r2SCAN+SOC predicts that a two-dimensional structure of Mo2NbSe4Te2 has a density of states within about 0.4 eV of the Fermi level of 0.472 states/eV per atom.

r2SCAN gives monoclinic Sn4Ir4ZrHf3 (Pm) a density of states within about 0.4 eV of the Fermi level of 0.448 states/eV per atom and an energy of mixing from HfIrSn and ZrIrSn in the Pnma structure of 0.191 meV/atom.